DFT results

With r2SCAN, we obtain for the (100) facet of NaS<sub>3</sub>SiSr<sub>3</sub> (I-43m) a surface energy γ of 0.36 J/m2.
With r2SCAN, we obtain for the (111) facet of MgRuSb (F-43m) a surface energy γ of 0.97 J/m2.
Calculations on the (20-3) facet of N<sub>5</sub>O<sub>2</sub>Zr<sub>5</sub> (C2/m) with r2SCAN yield a surface energy γ of 1.56 J/m2.
Calculations on the (001) surface of Ti4N5 (C2/m) with r2SCAN yield a surface energy γ of 1.33 J/m2.
Calculations on the (100) surface of GdIn6GaSe20 (P21) with r²SCAN+rVV10 yield a surface energy γ of 0.27 J/m2.
Calculations on the (102) facet of Pt<sub>5</sub>Sn<sub>2</sub> (P4/mmm) with r2SCAN (remark: perhaps lowered by a distortion) yield a surface energy γ of 1.51 J/m2.
Calculations on the (001) facet of CuMgTe<sub>3</sub>Zn (C2/m) with r²SCAN+rVV10 yield a surface energy γ of 0.18 J/m2.
With r2SCAN, we obtain for the (011) surface of CrV2O5 (Cmcm) a surface energy γ of 1.11 J/m2.
Calculations on the (51-1) facet of In<sub>16</sub>PbS<sub>16</sub>Se<sub>7</sub> (C2) with r2SCAN (remark: may be polar) yield a surface energy γ of 0.36 J/m2.
With r2SCAN, we obtain for the (104) facet of H<sub>5</sub>Ni<sub>2</sub>Zr<sub>2</sub> (Amm2) (treated as non-magnetic) a surface energy γ of 1.43 J/m2.
Calculations on the (10-10) facet of Cd<sub>3</sub>Se<sub>2</sub>Te (P3m1) with r²SCAN+rVV10 yield a surface energy γ of 0.55 J/m2.
Calculations on the (110) facet of ordered W<sub>0.5</sub>Mo<sub>0.5</sub>B (I4<sub>1</sub>md) with r2SCAN yield a surface energy γ of 2.66 J/m2.
Calculations on the (210) facet of NaO<sub>3</sub>W (P4/mbm) with r2SCAN yield a surface energy γ of 1.20 J/m2.
Calculations on the (100) facet of BiInO<sub>3</sub> (bismuth indate) (Pna2<sub>1</sub>) with r2SCAN yield a surface energy γ of 0.92 J/m2.
With r2SCAN, we obtain for the (100) facet of As<sub>2</sub>O<sub>10</sub>Sr<sub>5</sub> (P42<sub>1</sub>2) a surface energy γ of 0.49 J/m2.
With r2SCAN, we obtain for the (10-10) facet of C<sub>2</sub>TaW (P6<sub>3</sub>/mmc) a surface energy γ of 2.59 J/m2.